Calculated properties

At the DFT-LDA level, CuMnO2 in #2 shows a net magnetic moment μ of 0.00 μB per atom.
According to TM, Y2MnZrS6 in #146 has a net magnetic moment μ of 0.50 μB per atom.